Formula & Symmetry & Case & Method & Result \\
\hline
monoclinic SnZnCu$_{2}$Se$_{2}$Te$_{2}$ & C2 & +2.25% strain applied along the [001] axis & DFT (LDA) & density of states N(E) averaged over approximately E$_{F}$ ± 0.2 eV 0.108 states/eV per atom \\
orthorhombic Zn$_{6}$SSe$_{2}$Te$_{3}$ & Pmm2 & - & DFT-HSE06 & volume 25.4 Å^3/atom \\
hexagonal CaBaPH & P6$_{3}$mc & - & MACE-MPA-0 (machine-learned potential) & stiffness matrix element C44 27.17 GPa; polycrystalline Poisson's ratio ν (Hill average) 0.271; longitudinal acoustic velocity (polycrystalline average) 4.463 km/s; v$_{t}$ (polycrystal) 2.501 km/s; Debye temperature Θ$_{D}$ from the average sound velocity 277.6 K \\
HfV & Pm-3m & spins parallel & PBEsol+SOC & density of states N(E) averaged over approximately E$_{F}$ ± 0.4 eV 1.631 states/eV per atom; largest on-site spin moment 1.327 Bohr magnetons; maximum on-site orbital magnetic moment (absolute value) 0.113 Bohr magnetons \\